formula, symmetry, case, functional, remark, result
monoclinic Cd2Zn2Mg4TeSSe6, Cm, -, WC, doubtful: it includes the strain energy of another functional's geometry, mixing energy relative to Mg2ZnCdSSe3 and Mg2ZnCdTeSe3 in the Cm structure 0.526 meV atom⁻¹
rhombohedral MoBaF6, R-3m, "(11-20) facet, 7.5 Å film", BEEF-vdW, doubtful: it includes the strain energy of another functional's geometry, surface energy per unit area 0.2 J/m²
monoclinic GaBiO3, P21/c, "(001) facet, 7.5 Å film", DFT (PBEsol), -, CBM depth below vacuum 2.8 eV
tetragonal NbTa2Ge2, P4/mbm, "(100) facet, 10.2 Å film", DFT (LDA), -, D(E) averaged from about 0.2 eV below to about 0.2 eV above E_F 0.622 states/eV per atom
tetragonal PdRhLaP2, P4/nmm, -, PET-OMAD-S (machine-learned potential), -, lowest Γ-point phonon frequency excluding acoustic modes (imaginary reported as negative) 77.32 1/cm
hexagonal Al3NiNb2, P63/mmc, -, hybrid DFT (HSE06), doubtful: it includes the strain energy of another functional's geometry, heat of formation -0.6 eV/atom
hexagonal MoTi2C2Si, P63mc, "point defect Si_C× (next to 3 Mo and 3 Ti), 48-atom cell", DFT (r2SCAN), -, D(E) averaged from about 0.4 eV below to about 0.4 eV above E_F 0.312 states/eV per atom
Mg2VI6, C2/m, "sheet, 2 layers", DFT (LDA), -, total magnetic moment per atom 0.3 μB per atom
cubic Ga2Mg6N, Fm-3m, "(111) facet, 5.0 Å film", MS-PBEl, doubtful, vacuum work function 3.9 eV
monoclinic Ga2In6TeSe7, Cm, -, PET-OMat-S+D3(BJ) (machine-learned potential), -, shear modulus (VRH average) 14.22 GPa; modulus of elasticity (Hill average) 36.26 GPa; Poisson's ratio (Hill) 0.275
trigonal TiCdTeO6, P312, -, DFT (r2SCAN), -, heat of formation -1.9 eV/atom
tetragonal CuAu2Ta, P4mm, -, DFT (r2SCAN), -, D(E) averaged from about 0.2 eV below to about 0.2 eV above E_F 0.590 states/eV per atom; average band velocity magnitude at E_F 4.882 10⁵ m/s